## Al2SeSCl2 (Pm)
PET-MAD-S 1.6+D3(BJ) (machine-learned potential) results
cell volume per atom: 24.4 Å3/atom

## (10-10)-oriented GaCu4Pd7 surface (P-3m1), 7.3 Å film
DFT (PBEsol) results
surface formation energy: 1.73 J/m^2

## TiIrCoSi (F-43m)
DFT (PBEsol) results
remark: not the ground state
magnetic moment per atom: 0.50 Bohr magnetons per atom

## (100)-oriented In4Ag surface (I4/m), 3.4 Å film
DFT (PBEsol) results
remark: doubtful
DOS within ~0.2 eV of EF: 0.695 states/eV per atom

## Ir3Ru2NiBa3Sb4As2 (C2)
BEEF-vdW results
remark: doubtful: it includes the strain energy of another functional's geometry
heat of formation: -0.50 eV per atom

## MgCN2 (R-3m), Er substituting for Mg, 1 in 16
HSEsol results
calculated occupied-unoccupied gap: 0.959 eV
net spin magnetisation per cell: 2 Bohr magnetons
maximum local spin moment: 2.072 Bohr magnetons

## Ga2BaGe2 (P-3m1)
DFT-LDA results
calculated band gap: 0.00 eV

## CrPO5 (P4/n), nanosheet, 2 layers
DFT (r2SCAN) results
calculated band gap: 1.62 eV